We ran r2SCAN+rVV10 on BiYTe3 (P21/m) and found that its electron mass (at 4° from [101]) is 0.36 m_e, its electron mass (along b) is 0.50 m_e and its electron mass (at 18° from [10−1]) is 13 m_e. When C16H16CdO10S (C2) is calculated with r2SCAN+rVV10, the mean Bader basin volume (Cd) is 15.7 Å³, the mean Bader basin volume (H) is 5.1 Å³, the mean Bader basin volume (C) is 9.4 Å³, the mean Bader basin volume (O) is 16.2 Å³ and the mean Bader basin volume (S) is 6.9 Å³. We ran r²SCAN on Zn5Sr (Pnma) and found that its shear modulus is 35.0 GPa, its Young's modulus is 88.5 GPa, its Poisson ratio is 0.27, its density is 6.13 g/cm³, its hydrostatic bulk modulus is 62.8 GPa and its universal anisotropy index is 0.10. When ZrHf2Sc3N6 (C2/m) is calculated with r²SCAN, the plasma frequency is 6.26 eV, the rms Fermi velocity is 8.74 ×10⁵ m/s, the resistivity times mean free path is 11.4 ×10⁻¹⁶ Ω m², the lowest plasma frequency is 6.18 eV, the highest plasma frequency is 6.40 eV and the resistivity times mean free path along best axis is 10.9 ×10⁻¹⁶ Ω m².